Calculated properties

1. Ag5Sn, (010) film, about 9 Å thick ({110} on the underlying cubic axes), with Cu for the outermost Ag: HISS calculated bandgap 0.0 eV
2. Sr3CaAg4 (space group P4/mmm), neutral Sr vacancy (site 1 of 3), 32-atom cell, from the pure elements: r2SCAN+SOC formation enthalpy 1.4 eV